formula	system	theory	Fermi contact hyperfine coupling a_iso of ¹⁷O [MHz]	¹⁷O anisotropic HFCC A_aniso (A∥ = A_iso + 2A_aniso) [MHz]	¹⁷O nuclear quadrupole coupling e²Qq/h [MHz]	quadrupole asymmetry parameter	net unpaired spin inside the atomic Voronoi polyhedron [electrons]	Ns↑ − Ns↓ in the atom's PAW sphere [electrons]
alpha-quartz silicon(IV) oxide	pair made of C substituting for O and H in an interstitial position (C_O–H_i), charge 0, spin 1/2, about C1 symmetry, nucleus: O with 2 Si at 1.61 to 1.62 Å, 2.79 Å from the atom with the most spin	HSE06	-3.28	-3.53	-5.08	0.25	0.020	0.001